Simulation summary

According to hybrid DFT (HSE06), AuCu4Sb (space group F-43m) has an E_form of 0.03 eV atom⁻¹. At the BEEF-vdW level, YCuGe (space group P6₃mc) shows an E_form of -0.68 eV atom⁻¹. At the WC level, RbTl₂NbSe₄ (space group I4̄2m) (remark: doubtful: it includes the strain energy of another functional's geometry) shows an E_form of -0.70 eV atom⁻¹. According to DFT-PBEsol, PdNi₃Ge₂ (space group P4mm) has an E_form of -0.39 eV atom⁻¹. According to TM, HfPdCuSi₂ (space group I4̄m2) has an E_form of -0.68 eV atom⁻¹. According to optB88-vdW, AlSiP (space group R3m) (remark: doubtful: it includes the strain energy of another functional's geometry) has an E_form of -0.43 eV atom⁻¹. According to DFT-PBEsol, BiAsTa₂O₈ (space group P1̄) has an E_form of -2.24 eV atom⁻¹. At the DFT-PBEsol level, NbTa2 (space group Fd-3m) shows an E_form of 0.17 eV atom⁻¹. According to hybrid DFT (HSE06), Ba₄InGa₅Si₂ (space group Imm2) has an E_form of -0.48 eV atom⁻¹. At the DFT-PBEsol level, Ba₂Zn₃CdO₆ (space group C2) shows an E_form of -1.79 eV atom⁻¹. According to r2SCAN+rVV10, MnReGa₂Si₂ (space group Imma) (remark: doubtful: it includes the strain energy of another functional's geometry) has an E_form of -0.24 eV atom⁻¹. At the PET-OMat-S (machine-learned potential) level, Mo₃Al₂Cu₃ (space group P4̄m2) shows an E_form of 0.06 eV atom⁻¹. At the PET-OMAD-S (machine-learned potential) level, TaW₂Mo (space group Pm) shows an E_form of -0.06 eV atom⁻¹. At the SevenNet-0 (machine-learned potential) level, TiSi₃C₄ (space group P4̄m2) shows an E_form of -0.26 eV atom⁻¹. According to DFT (r2SCAN), Pd₅In (space group P6̄2m) has an E_form of -0.34 eV atom⁻¹. At the PET-OMAD-S (machine-learned potential) level, MgAuCu₂ (space group I4̄m2) shows an E_form of -0.21 eV atom⁻¹. At the MACE-MPA-0 (machine-learned potential) level, MgZn4SeTe4 (space group Imm2) shows an E_form of -0.63 eV atom⁻¹. According to DFT (LDA), Zn3Al (space group R-3m) (remark: doubtful: it includes the strain energy of another functional's geometry) has an E_form of 0.03 eV atom⁻¹. At the DFT (r2SCAN) level, RbKSb2S4 (space group C2) shows an E_form of -0.88 eV atom⁻¹. At the DFT-PBEsol level, In₂TeSeH₂ (space group P6̄m2) shows an E_form of 0.14 eV atom⁻¹. According to DFT-PBEsol, Hf2N2Se (space group P-3m1) has an E_form of -1.73 eV atom⁻¹. According to mBEEF, K2PtCl6-type Rb₂HfCl₆ has an E_form of -2.28 eV atom⁻¹. At the SCAN+rVV10 level, wolframite-type MgMoO₄ shows an E_form of -2.60 eV atom⁻¹. Measurements on MgMoO4 (C2/m) find a formation enthalpy of -329.9 kcal/mol, or -2.384 eV/atom (298 K). According to PET-OMat-S (machine-learned potential), Zr₄PdZn (space group P4/mmm) has an E_form of -0.34 eV atom⁻¹. According to DFT (LDA), HfPdCu (space group I4mm) (remark: doubtful: it includes the strain energy of another functional's geometry) has an E_form of -0.55 eV atom⁻¹. At the PET-OMat-S (machine-learned potential) level, MnZn₄ (space group Im3̄m) (remark: not the ground state) shows an E_form of 0.27 eV atom⁻¹. According to DFT (LDA), Hf₃S₄Te₂ (space group C2/m) (remark: doubtful: it includes the strain energy of another functional's geometry) has an E_form of -1.35 eV atom⁻¹. According to r2SCAN+rVV10, V₅S₄ (space group I4/m) has an E_form of -1.13 eV atom⁻¹. According to hybrid DFT (HSE06), AuAg₂Zn (space group P4/mmm) has an E_form of -0.11 eV atom⁻¹. According to DFT-PBEsol, VGe₂ (space group Fddd) has an E_form of -0.23 eV atom⁻¹. According to DFT-PBEsol, BaCaAg₂Te₂F₂ (space group P4mm) has an E_form of -1.91 eV atom⁻¹. According to r2SCAN+SOC, Ru₃CdAl₄ (space group Pmmm) has an E_form of -0.52 eV atom⁻¹.